[TASK] interstitial H near the interface of amorphous HfO2 on amorphous In2O3, 3.2 Å into the amorphous In2O3 from interface 1, bonded to 1 O at charge +1, bonded to 1 In at charge -1 (remark: one site in one model; shallow levels aren't counted): lowest-formation-energy charge state across the whole amorphous In2O3 band gap = 1 e